First-principles data

According to RPA@r²SCAN, WSSe (No. 156) (P3m1 atomic arrangement with 33% mixed pairs) has an E_f of -0.79 eV/atom.